Task: estimate the PBEsol result for tetragonal VMnP in P4/nmm.
Answer: magnetization M 0.34 μ_B/atom

Q: What does RPBE give for tetragonal BaFe2PbO6 in P4/mmm?
A: The max. atomic spin moment m_s is 2.944 μ_B.

Q: What does PBE+D3(BJ) give for LaGaAs in I-4m2?
A: The electronic DOS in a window of about ±0.2 eV centered on the Fermi energy is 0.274 states/eV per atom.

Q: What does PET-MAD-S 1.6 (machine-learned potential) give for monoclinic Sn4Se3Te in Pm (remark: doubtful: it includes the strain energy of another functional's geometry)?
A: The formation enthalpy is -0.39 eV/atom.

Task: estimate the PBEsol+D3(BJ)-ATM result for NbPtSSe3 in P3m1 (on the lattice of VPtSSe3).
Answer: electronic DOS in a window of about ±0.2 eV centered on the Fermi energy 0.506 states/eV per atom

Task: estimate the PBEsol result for Pb2ZrTiSe6 in Cm (remark: without LO-TO splitting).
Answer: highest phonon wavenumber at q = 0 (without LO–TO splitting) 346 1/cm

Q: What does PBEsol give for trigonal AlGaN2 in P3m1?
A: The elastic modulus C33 is 382.9 GPa, the elastic modulus C44 is 97.50 GPa, the Voigt-Reuss-Hill Poisson ratio ν_VRH is 0.259, the empirical Vickers hardness estimate is 17.05 GPa, the longitudinal wave velocity of the polycrystalline aggregate is 8.551 km/s and the transverse acoustic velocity v_T in polycrystalline form is 4.880 km/s.

Task: estimate the PBEsol result for tetragonal Zr2CB in P4/mmm.
Answer: Θ_D (elastic) 619.4 K

Task: estimate the PBEsol result for hexagonal InBiS2 in P-6m2 (at a pressure of 3 GPa).
Answer: mean atomic volume 25.5 Å³/atom

Task: estimate the PBEsol result for rhombohedral AgNbS3 in R3c (under uniaxial strain of +3.6% in the [1-100] direction).
Answer: length of lattice vector a 6.486 angstrom, cell length c 16.71 angstrom, ρ_calc 4.994 g/cc, average nearest-neighbor distance 2.360 angstrom, smallest first-neighbour distance of niobium 2.322 angstrom and d_max from Nb to its first coordination shell 2.627 angstrom

Q: What does r²SCAN give for hexagonal NbSnS4 in P-6m2?
A: The computed E_g is 0.00 eV.

Task: estimate the PBE+D3(BJ) result for trigonal ZnAl2SnO6 in P-3m1 (-1% biaxial strain parallel to (0001)).
Answer: mean atomic volume 11.3 Å³/atom

Task: estimate the LDA result for tetragonal BaZrIn6 in P4/mmm (uniaxially strained by +2% along [001], zero transverse strain).
Answer: electronic DOS in a window of about ±0.2 eV centered on the Fermi energy 0.485 states/eV per atom

Task: estimate the PET-OMAD-S+D3(BJ) (machine-learned potential) result for 2H-GaSb (+1% biaxial strain parallel to (0001)).
Answer: energy difference ΔE with respect to the unstrained lattice 2.035 meV per atom and mean biaxial stress (tension positive) 1.156 GPa

Q: What does PBEsol give for cubic perovskite CaHfO3 (at a pressure of 12 GPa) (remark: doubtful)?
A: The orientationally averaged effective hole mass (harmonic average) is 1.176 m_e.

Task: estimate the MACE-MPA-0+D3(BJ) (machine-learned potential) result for hexagonal Li3P in P6_3/mmc (-0.5% biaxial strain parallel to (11-20)).
Answer: energy difference ΔE with respect to the unstrained lattice 0.240 meV per atom and mean biaxial stress (tension positive) -0.588 GPa